We ran r²SCAN+rVV10 on an O vacancy near the interface of amorphous SiO2 on amorphous InGaZnO4 (model 2) (1.8 Å into the amorphous SiO2 from interface 1, total charge 0, reaction: Si-Si + a free H atom → Si• + H-Si, or a bridge of H) (remark: one path at one site in one model; may include a change elsewhere in the stack; not checked against measurements) and found that its E_TS − E_IS is 0.06 eV, its reverse energy barrier is 2.62 eV and its energy change of the reaction (products minus reactants) is -2.55 eV. We ran DFT-HSE06 on a Si dangling bond backed by two O and one Si near the SiO₂/Si(110) interface (1.4 Å into the amorphous SiO2 from interface 1, total charge +1, reaction: Si-H + H on an anion → bare Si + H2) (remark: one path at one site in one model; this method missed its lab check) and found that its E_TS − E_IS is 0.45 eV, its reverse energy barrier is 0.33 eV and its energy change of the reaction (products minus reactants) is 0.12 eV. When a Si_3≡C• defect near the interface of SiO₂ on the polar faces of 4H-SiC (0.8 Å into the 4H-SiC from interface 2, the C face, (000-1), of 4H-SiC against SiO2, total charge 0, reaction: C• + HF → C-F + H) is calculated with DFT-r2SCAN (remark: one path at one site in one model; not checked against measurements), the E_TS − E_IS is 2.51 eV, the reverse energy barrier is 0.91 eV and the energy change of the reaction (products minus reactants) is 1.59 eV.